DFT results

compound, case, method, remark, net spin on all the La atoms [electrons], net spin on all the O atoms [electrons], net spin on all the Si atoms [electrons]
A-type lanthanum sesquioxide, "vacancy on the lanthanum sublattice adjacent to a substitutional silicon impurity at the lanthanum site (VLa–SiLa), spin-1/2 center with charge -1 and roughly C1 symmetry", r2SCAN on HSE06 geometries, this charge is never the stable one, -0.02, 1.02, 0.00